DFT results

When the calcium tin sulfide Ca6SnS8 in Fm-3m, no. 225 is calculated with r2SCAN meta-GGA, the lattice constant a is 11.34 Å, the density is 2.808 g/cm³ and the mean distance to the nearest neighbour is 2.726 Å.